Simulation summary

primitive tetragonal HoRh4B4; DFT (r2SCAN); width of hyperbolic range: 0.00 eV
LaPd4Al6 (P-6m2); DFT (r2SCAN); width of hyperbolic range: 0.00 eV